Calculated properties

Ti₃Mo₃Co₇ in No. 160 ((112̄0)-plane biaxial strain: +1.5%) was studied in EAM (force field), where its strain energy equals 5.067 meV per atom and its average in-plane stress (σxx + σyy)/2 (tensile > 0) equals 3.862 GPa.
Within DFT-PBEsol, InCuO in No. 67 (at 10 gigapascals) is found to have a cell length a of 6.005 Å, a b-axis length of 8.838 Å, a length of lattice vector c of 3.131 Å, a calculated density of 7.770 g/cm³, an avg. NN distance rNN of 1.982 Å and a minimum distance from O to its nearest neighbors of 1.841 Å.
Within rVV10, Ti₂CSe₂ in No. 139 (lattice parameters set to Ti₂CS₂ values) is found to have a lowest optical-branch frequency at the BZ center (negative for an imaginary mode) of 145.7 1/cm.
HfZrCN in No. 123 was studied in DFT-PBE (remark: without LO-TO splitting), where its top zone-centre optical mode equals 539 1/cm.
Within DFT-PBEsol, ordered YSc₀.₅In₁.₅N₃ in No. 5 (uniaxial [001] strain of +1.6%) is found to have a strain energy of 2.618 meV per atom and a tension-positive uniaxial stress of 4.104 GPa.
Within PET-OMAD-S (machine-learned potential), Sn₂CGe in No. 115 is found to have a Hill-averaged shear modulus GH of 30.63 GPa, an E_VRH of 81.42 GPa, an elastic stiffness coefficient c11 of 118.2 GPa, an elastic stiffness coefficient c12 of 50.80 GPa, an elastic stiffness coefficient c13 of 66.82 GPa and an elastic stiffness coefficient c33 of 109.1 GPa.
Within PET-OMat-S (machine-learned potential), natisite-type Li₂TiSiO₅ ((001)-plane biaxial strain: -0.75%) is found to have a strain energy of 0.833 meV per atom and an average in-plane stress (σxx + σyy)/2 (tensile > 0) of -1.697 GPa.
Within DFT-PBEsol, ordered Ga₀.₆₂₅Al₀.₃₇₅N in No. 8 (uniaxial [001] strain of -2%) is found to have a cell length a of 10.19 Å, a b-axis length of 6.338 Å, a length of lattice vector c of 7.337 Å, a calculated density of 5.142 g/cm³, an avg. NN distance rNN of 1.907 Å and a minimum distance from Ga to its nearest neighbors of 1.920 Å.